First-principles data

According to r²SCAN+rVV10 with HSE06 band edges, pyrochlore Gd2Sn2O7 (110) with a hexagonal ZrB2 (11-20) overlayer (remark: this method failed a lab check: a barrier's change between two metals on one substrate; 4f levels left out) has a φBn of 1.16 eV and a φBp of 3.39 eV.
According to r2SCAN, the Ti3Al–amorphous SiO2 interface (remark: a learned potential made the glass) has an EWF of 3.96 eV, a work function of the separated electrode of 3.67 eV and an unrelaxed interfacial separation energy per unit area of 2.44 J m⁻².
At the HSE06 level, Ga2 Ge1 Se1 (#122) shows a calculated smallest direct gap of 1.28 eV and a calculated electronic band gap Eg with SOC included of 1.18 eV.
At the r²SCAN+rVV10 level, the α-Co2Si (001)/tetragonal Cs2HgO2 (110) interface shows a shortest interfacial contact distance of 1.65 angstrom and an interface dipole potential of 3.10 eV.
According to r2SCAN, a film of Pd on BeTe (110) has an interfacial energy per unit area (γ_int) of -0.473 J m⁻².
At the r²SCAN+rVV10 level, the cubic CoO (100)/cubic CoCr2O4 (100) interface shows a shortest interfacial contact distance of 1.92 angstrom and an interface dipole potential of -1.55 eV.
At the r²SCAN+rVV10 with HSE06 band edges level, rhombohedral MgTiO3 (01-12) with an orthorhombic Si2N2O (110) overlayer shows a valence-band offset (Si2N2O minus MgTiO3) of 0.594 eV and a conduction-band offset (Si2N2O minus MgTiO3) of 1.98 eV.
At the r²SCAN+rVV10 level, the antifluorite Rh2P (111)/M-GdNbO4 (110) interface, fit 3 (remark: this method failed a lab check: work of separation) shows an interface separation energy of 1.07 J m⁻².